Computed values

Crystal	Symmetry	Case	Theory	Remark	Result
a-In–Ga–Zn–O with cation ratio In:Ga:Zn = 1:1:4	-	O atom (bonded to 2 In and 2 Zn; 3.07 Å from the defect) at an O vacancy holding two H (charge +2; as one H on metal and a hydroxyl; the missing O was bonded to 2 Ga and 1 Zn; nearest metals Ga at 1.8 Å, Zn at 1.9 Å, Ga at 2.0 Å, Ga at 3.2 Å and Ga at 3.4 Å)	r²SCAN	such values missed their lab check; a learned potential made the glass	¹⁷O quadrupolar coupling constant C_Q 2.91 MHz; EFG tensor asymmetry 0.89
molybdenum	#229	substitutional Ni	r²SCAN	-	relaxation volume in a 216-site supercell -4.4 Å3; d$_{min}$(defect–Mo) 2.74 Å; Bader charge of the Ni defect atom -0.45 e
H-terminated Si$_{0.5}$Ge$_{0.5}$(100)-(2×1) surface with one H per dimer atom	-	etch step (*Ge)SiH3 + H(g) → *Ge• + SiH4(g) (H• breaking the last Si-Ge back bond, from the Si side; once the site has reacted with 2 H2), initial bond lengths at one Si site: Si–H 1.48, 1.48, 1.49 Å, Si–Ge 2.39 Å, cell area 1.22 nm²	HSE06-D3(BJ)//r2SCAN+rVV10	this method missed its lab check on barriers; its electronic state is in doubt; no saddle was found; one random arrangement of the alloy; semilocal DFT tends to lower or remove radicals' barriers	effective activation energy E$_a$,eff (largest uphill climb from any state to a later one, desorption included) 0.36 eV
initially bare NiAl(110), after adsorbing 13.0 I per nm²	-	reaction 1/2 I2(g) → I(surface), 0.92 nm² cell	rev-vdW-DF2//r2SCAN+rVV10	r2SCAN+rVV10 missed its lab check; a rebuilt layer, which a real surface needn't reach	average reaction energy from zero to this coverage -0.78 eV; avg. reaction energy, initial coverage 8.7 nm⁻², final coverage as stated 0.14 eV